Crystal & Symmetry & Case & Method & Effective mass of electrons [m_e] \\
\hline
NaCdAsO4 & I-4 & at the lattice parameters of NaZnAsO4 & MVS & 0.42 \\
CsNaBr2 & P4/nmm & - & PBEsol & 0.35 \\
PbAg2GeO4 & I222 & - & SCAN & 0.72 \\
Ga2CS & I-42d & - & r2SCAN & 0.35 \\